{"compound": "a single Hf adatom at a B step (with a triangular microfacet) of Ir(111)", "method": "r2SCAN+rVV10", "remark": "the program warned about an electronic state", "total-energy difference, adatom at the base of the step minus adatom on the terrace [eV]": -1.037}
{"compound": "one Mg adatom at the A step of Os(0001), the step with a square microfacet", "method": "r2SCAN+rVV10", "total-energy difference, adatom at the base of the step minus adatom on the terrace [eV]": -0.993}
{"compound": "one Nb adatom at the A step of Cu(111), the step with a square microfacet", "method": "r2SCAN+rVV10", "remark": "the adatom is metastable, as it's lower once it enters or rearranges the surface", "total-energy difference, adatom at the base of the step minus adatom on the terrace [eV]": -1.018}
{"compound": "stepped V(110) surface with a single Ti adatom at a close-packed step", "method": "r2SCAN+rVV10", "total-energy difference, adatom at the base of the step minus adatom on the terrace [eV]": -0.531}
{"compound": "one Mg adatom at the A step of Zn(0001), the step with a square microfacet", "method": "RPBE", "total-energy difference, adatom at the base of the step minus adatom on the terrace [eV]": -0.756}
{"compound": "single Al adatom at an A-type step on Al(111) with Zn in every other edge site", "method": "r2SCAN+rVV10", "remark": "the adatom is metastable, as it's lower once it enters or rearranges the surface; the added element's arrangement is assumed", "total-energy difference, adatom at the base of the step minus adatom on the terrace [eV]": -0.854}
{"compound": "one Zr adatom at the A step of Ru(0001), the step with a square microfacet", "method": "RPBE", "total-energy difference, adatom at the base of the step minus adatom on the terrace [eV]": -1.017}
{"compound": "individual Ta adatom at the Hf(0001) B-step with triangular microfacets", "method": "r2SCAN+rVV10", "remark": "the adatom is metastable, as it's lower once it enters or rearranges the surface; the slab's magnetism may be an artefact", "total-energy difference, adatom at the base of the step minus adatom on the terrace [eV]": -1.253}
{"compound": "a single Pd adatom at an A step (with a square microfacet) of Co(0001)", "method": "r2SCAN+rVV10", "total-energy difference, adatom at the base of the step minus adatom on the terrace [eV]": -0.846}
{"compound": "one Zr adatom at the A step of Pt(111), the step with a square microfacet", "method": "GGA-PBEsol", "remark": "the adatom is metastable, as it's lower once it enters or rearranges the surface", "total-energy difference, adatom at the base of the step minus adatom on the terrace [eV]": -1.486}
{"compound": "stepped W(110) surface with a single Bi adatom at a close-packed step", "method": "GGA-PBEsol", "total-energy difference, adatom at the base of the step minus adatom on the terrace [eV]": -0.383}
{"compound": "individual Cr adatom at the Ag(111) B-step with triangular microfacets", "method": "RPBE", "total-energy difference, adatom at the base of the step minus adatom on the terrace [eV]": -0.484}
{"compound": "one Zn adatom at the A step of Re(0001), the step with a square microfacet", "method": "GGA-PBEsol", "total-energy difference, adatom at the base of the step minus adatom on the terrace [eV]": -0.739}
{"compound": "stepped Au(100) surface with a single Co adatom at a close-packed step", "method": "RPBE", "total-energy difference, adatom at the base of the step minus adatom on the terrace [eV]": -0.134}